At the LDA level, a freestanding sheet of SnSTe (on the lattice of MoSTe) shows a density of states within about 0.2 eV of the Fermi level of 0.889 states/eV per atom.